Simulation summary

r2SCAN meta-GGA gives an O atom (bonded to 3 In and 1 Ga; 2.69 Å from the defect) at an O vacancy (charge +2; the missing O was bonded to 1 In and 2 Ga; nearest metals Ga at 2.3 Å, Ga at 2.4 Å, In at 2.4 Å, Ga at 3.1 Å and Ga at 3.1 Å) in amorphous InGaO_x (In/Ga = 2/1) (remark: not checked against measurements; a learned potential made the glass; the structure isn't a minimum in HSE06; includes a lasting rearrangement of the glass; without the cell's charged background, about 0.2 eV higher per unit of positive charge; with the core hole its sign may differ) a ΔEB(O 1s, initial state) with respect to the pristine-film O average of 0.26 eV and a change in the atom's initial-state O 1s binding energy on introducing the defect of 0.02 eV.
r2SCAN+rVV10 predicts that BCl3 adsorbed on GaN(0001), with OH on three in four of the top Ga atoms and H2O on the rest (coverage 0.95 per nm², intact) (remark: not checked against measurements; the slab has an unscreened polarization field; the surface is metastable, as it has a lower form; at best metastable, as a reacted form is lower in r2SCAN+rVV10; a bond of the surface opens) has an adsorption energy, negative when adsorption is favourable of -1.74 eV.
r2SCAN meta-GGA predicts that a Ga atom (neighbours O at 1.81, 1.86, 1.86 and 1.86 Å; nearest metal Ga at 2.78 Å; 4.67 Å from the defect) at an O vacancy (charge +1; the missing O was bonded to 3 Ga; nearest metals Ga at 1.7 Å, Ga at 2.5 Å, Ga at 2.6 Å, Ga at 3.6 Å and Ga at 3.6 Å) in amorphous-phase Ga₂O₃ (remark: not checked against measurements; a learned potential made the glass; this method's Ga and In couplings were 30 to 70% too small in two measured radicals; the isotropic part lacks core polarization; this form is never the stable one in HSE06) has an A_iso(⁶⁹Ga) of 50.0 MHz, a smallest-magnitude ⁶⁹Ga A-tensor principal value of 47.8 MHz, a principal ⁶⁹Ga HFCC (middle in magnitude) of 47.9 MHz and a principal value of A(⁶⁹Ga) with the largest magnitude of 54.3 MHz.
DD-RSH-CAM predicts that In on Cd's site in zinc-blende CdS in F-43m has a minimum In–S interatomic distance in charge state +1 of 2.50 Å and a Δr(In) from the lattice site, q = +1 of 0.00 Å.
rev-vdW-DF2 gives the reaction SiHCl2* → SiCl2* + H* on Si-terminated PtSi(011) (axes b < a < c) (remark: this method missed its lab check) a transition-state energy relative to the adsorbed reactant of 0.51 eV.
transition-state theory on r2SCAN+rVV10 predicts that the reaction N-H* + Ti(NMe2)4 → N-Ti(NMe2)3* + HNMe2 (Ti(NMe2)4 = tetrakis(dimethylamido)titanium) at a full inhibitor layer of acetylacetone (enol) (bound by Hacac + NH2* → C5H7O2* + NH3; 3.4 per nm²), less one molecule per cell, on a-Si₃N₄ with 4.3 NH₂/nm² and 4.3 NH/nm² (1.16 nm² cell, gas at 10 Pa) (remark: not checked against measurements; a higher saddle may lie on the way; from a constrained structure, not a true saddle; its edge-sharing tetrahedra may be unusually reactive; one patch of a glass that a learned potential made; the slab has a lower form; with estimated vibrations) has a log10 of the net rate per site in s⁻¹ at 150 °C, ignoring competing reactions of -27.2, a log10 of the net rate per site in s⁻¹ at 250 °C, ignoring competing reactions of -22.8 and a log10 of the net rate per site in s⁻¹ at 350 °C, ignoring competing reactions of -19.8.
r2SCAN+rVV10 gives Co3 cluster on Ru(0001) (lowest form found, unreacted with the surface) (remark: this method missed its lab check) a −E_form per atom of the adsorbed cluster, relative to isolated adatoms (positive = stable) of 0.26 eV, an adatom detachment energy (one atom, final state an isolated adatom) of 0.57 eV and a mean adsorption energy per atom relative to free atoms (positive = exothermic) of 4.29 eV.
r2SCAN meta-GGA gives O-deficient Sn-doped monoclinic ZrO₂ (P21/c), 3.12% of cations replaced by Sn and 3.12% of O sites vacant without charge compensation (stress-free, one quasi-random Zr31SnO62 cell) (remark: not checked against measurements) an average low-frequency dielectric constant at constant strain of 20.4, a mean optical dielectric constant of 5.10, a lowest principal clamped static permittivity ε^S of 17.1, an intermediate principal static dielectric constant at constant strain of 21.5 and a highest principal static relative permittivity at constant strain of 22.6.
ωB97M-V//ωB97X-D3(BJ) gives the gas-phase dissociation Zn(CH2tBu)Cl⁻ → Zn(CH2tBu)⁻ + Cl (remark: not checked against measurements) a reaction energy for dissociation at 0 K of 4.10 eV.
r2SCAN + defect scattering theory gives the Si self-interstitial in NiSi in Pnma (having pushed one Ni off its site) (remark: not checked against measurements; less reliable, as a host atom has left its site) an orientationally averaged specific residual resistivity (dilute limit) of 28.6 μΩ cm per at.%, a dρ_0,a/dc (c → 0) of 20.8 μΩ cm per at.%, a b-axis residual resistivity per atomic percent in the dilute limit of 27.4 μΩ cm per at.% and a residual resistivity increase per at.% of defects along [001], dilute limit of 37.7 μΩ cm per at.%.
r2SCAN meta-GGA gives an O atom (bonded to 1 Ga and 2 Zn; to 1 Ga and 3 Zn without the defect; 3.51 Å from the defect) at an O vacancy holding one H (charge -1; as H on metal; the missing O was bonded to 4 Zn; nearest metals Zn at 1.5 Å, Zn at 1.7 Å, In at 2.1 Å, Zn at 2.7 Å and Zn at 3.3 Å) in amorphous In-Ga-Zn-O (In:Ga:Zn = 1:1:4) (remark: not checked against measurements; a learned potential made the glass; it may ionize in a larger cell; metals trap two of the electrons, and in HSE06 such forms are almost never as stable as charge +1; without the cell's charged background, about 0.2 eV higher per unit of positive charge; with the core hole its sign may differ) a ΔEB(O 1s, initial state) with respect to the pristine-film O average of 0.14 eV and a change in the atom's initial-state O 1s binding energy on introducing the defect of -0.67 eV.
scalar-relativistic r2SCAN gives a pair of neutral S and Cd atoms in vacuum (lowest electronic state found, relative to the separate atoms) (remark: not checked against measurements) an interatomic potential at 0.6 Å of 819.4 eV, an interatomic potential at 0.7 Å of 498.6 eV, an interatomic potential at 0.8 Å of 297.1 eV, an interatomic potential at 0.9 Å of 179.3 eV, an interatomic potential at 1 Å of 111.3 eV and an interatomic potential at 1.1 Å of 70.97 eV.
transition-state theory on HSE06-D3(BJ)//r2SCAN+rVV10 predicts that the reaction SiH4(g) + H* → SiH3* + H2(g) (exchange with a surface group; the molecule's Si atom gives one of its own H atoms to the leaving group, and takes the surface's) at a surface Si atom at a step's edge on H-covered 4H-SiC(000-1) with bilayer steps (2.62 nm² cell) (remark: not checked against measurements) has a lg(r/s⁻¹) per free surface site, gas → TS, 1 Torr, 1100 °C of -2.0, a lg(r/s⁻¹) per free surface site, gas → TS, 1 Torr, 1350 °C of -0.7 and a lg(r/s⁻¹) per free surface site, gas → TS, 1 Torr, 1600 °C of 0.2.
transition-state theory on r2SCAN+rVV10 predicts that a single F atom on a pristine freestanding 1H-WS₂ monolayer (remark: not checked against measurements; the atom probably desorbs more easily than it passes; rough, by a factor of ten or more; no tunnelling) has a decadic logarithm of the rate coefficient in s⁻¹ for surmounting the through-sheet barrier from the landing site at 25 °C of -48.5, a log10 of the prefactor for crossing the barrier through the sheet in s⁻¹ (from where it lands, 25 °C) of 11.4, a decadic logarithm of the rate coefficient in s⁻¹ for surmounting the through-sheet barrier from the landing site at 400 °C of -15.1 and a log10 of the prefactor for crossing the barrier through the sheet in s⁻¹ (from where it lands, 400 °C) of 11.4.
r2SCAN meta-GGA predicts that the C-O pair (interstitial C and O off-centre on a vacant Ir site) in Ir in Fm-3m (108-site supercell, 1.25 Å apart, sharing 3 host neighbours, C beside 3 Ir, O beside 12 Ir) (remark: not checked against measurements; may include binding to the vacancy beside O; the interaction reaches far, so further shells and periodic images may matter) has a pair binding energy (positive when binding is favorable) of 1.180 eV.
LAK on r2SCAN geometries predicts that an O atom (bonded to 2 In and 1 Ga; 2.20 Å from the defect) at interstitial H (charge -1; as H on metal; nearest metals Ga at 1.8 Å, In at 1.9 Å, Ga at 2.8 Å, In at 3.1 Å and In at 3.3 Å) in amorphous In-Ga-Zn oxide (In:Ga:Zn = 2:2:1) (remark: such values missed their lab check; a learned potential made the glass; usually not the lowest form at this charge) has a C_Q (e²qQ/h) of ¹⁷O of 4.11 MHz.